First-principles data

barium nickel technetium oxide Ba₂NiTcO₆ (space group Fm3̄m, cubic) by r²SCAN => computed energy gap 0.00 eV
B1 C4 Co1 N4 (space group C2/c, monoclinic) by GGA-PBEsol => computed energy gap 0.62 eV
cesium calcium chloride CsCaCl₃ (space group P6₃/mmc, hexagonal) by HSE => computed energy gap 6.43 eV
WOsSi (space group F-43m) by HSE => computed energy gap 0.06 eV
barium zinc phosphide BaZn₂P₂ (space group P3̄m1, trigonal) by r2SCAN+rVV10 => computed energy gap 0.80 eV
beryllium vanadium oxide BeV₂O₆ (space group C2, monoclinic) by r²SCAN => computed energy gap 2.77 eV
BaFe₂O₄·H₂O (space group Cm, monoclinic) by r2SCAN+rVV10 => computed energy gap 2.58 eV
thallium scandium fluoride Tl₃ScF₆ (space group Fm3̄m, cubic) by DD-r2SCANH with spin-orbit coupling => computed energy gap 5.11 eV